Within r2SCAN-D4//ωB97X-D3(BJ), dissociative electron capture by gaseous ZrH₃ to give ZrH₂ + H⁻ (remark: not checked against measurements) is found to have a thermochemical onset at 0 K of 2.29 eV.
the gas-phase dissociative electron attachment e⁻ + CF3COMe → CH3C(O)CF2 + F⁻ (parent molecule: 1,1,1-trifluoroacetone) was studied in CCSD(T)//ωB97X-D3(BJ) (remark: not checked against measurements), where its thermochemical onset at 0 K equals 1.69 eV.
the gas-phase dissociative electron attachment e⁻ + BH2(NEtMe) → BH(NEtMe)⁻ + H was studied in CCSD(T)//ωB97X-D3(BJ) (remark: not checked against measurements), where its thermochemical onset at 0 K equals 4.54 eV.
Within PBE0-D3(BJ)//ωB97X-D3(BJ), the gas-phase ion-pair formation e⁻ + Ru(allyl)(cod) → Ru(cod)⁺ + allyl⁻ + e⁻ (cod: 1,5-cyclooctadiene) (remark: not checked against measurements) is found to have a thermochemical onset at 0 K of 8.39 eV.
the SbO(OH)⁻ + OH channel of dissociative attachment to SbO(OH)₂ in the gas phase was studied in ωB97M-V//ωB97X-D3(BJ) (remark: not checked against measurements), where its thermochemical onset at 0 K equals 0.59 eV.
the gas-phase dissociative electron attachment e⁻ + InH2Me → InHMe + H⁻ was studied in B2GP-PLYP-D3(BJ)//ωB97X-D3(BJ) (remark: not checked against measurements), where its thermochemical onset at 0 K equals 2.43 eV.
Within PBE0-D3(BJ)//ωB97X-D3(BJ), the gas-phase dissociative ionization e⁻ + MeSH → CH2SH⁺ + H + 2 e⁻ (parent molecule: methanethiol) (remark: not checked against measurements) is found to have a thermochemical onset at 0 K of 11.55 eV.
the gas-phase dissociative ionization e⁻ + H2 → H⁺ + H + 2 e⁻ (parent molecule: hydrogen) was studied in B2GP-PLYP-D3(BJ)//ωB97X-D3(BJ) (remark: this method's mean absolute error is over its lab check's limit), where its thermochemical onset at 0 K equals 17.91 eV.
Within PBE0-D3(BJ)//ωB97X-D3(BJ), the gas-phase ion-pair formation e⁻ + W(PF3)3 → W(PF3)2⁺ + PF3⁻ + e⁻ (remark: not checked against measurements; a ground state's spin is unsure) is found to have a thermochemical onset at 0 K of 10.27 eV.
ion-pair production in the gas phase (e + TeI₂ → TeI⁺ + I⁻ + e) was studied in r2SCAN-D4//ωB97X-D3(BJ) (remark: not checked against measurements), where its thermochemical onset at 0 K equals 6.82 eV.
Within B2GP-PLYP-D3(BJ)//ωB97X-D3(BJ), the gas-phase dissociative ionization e⁻ + AlMe2(SiMe3) → AlMe(SiMe3) + CH3⁺ + 2 e⁻ (remark: not checked against measurements) is found to have a thermochemical onset at 0 K of 13.11 eV.
the gas-phase dissociative electron attachment e⁻ + Zr(OiPr)3 → Zr(OiPr)2⁻ + OiPr was studied in B2GP-PLYP-D3(BJ)//ωB97X-D3(BJ) (remark: not checked against measurements), where its thermochemical onset at 0 K equals 4.74 eV.